Simulation summary

Compound, Symmetry, Functional, Bulk elastic modulus [GPa]
Ga1 La3 Se6, "Cmc2_1, orthorhombic", r2SCAN+rVV10, 53
B10 F2 Li3 V4, "R-3m, rhombohedral", r2SCAN meta-GGA, 171
Ni5Zn3B2, P4/mbm, r2SCAN meta-GGA, 184
Ge1 Li2 S2 Se2 Zn1, "Pmn2_1, orthorhombic", r2SCAN+rVV10, 43